DFT results

- Ni2TiO5 in P-1: r²SCAN+U mean atomic volume 10.7 Å³/atom
- ilmenite-type CuVO3 in R-3: r²SCAN mean atomic volume 9.9 Å³/atom
- Sc5Ge2 in Pnma: r²SCAN mean atomic volume 21.9 Å³/atom
- SrCu3O3 in P1: r²SCAN mean atomic volume 14.2 Å³/atom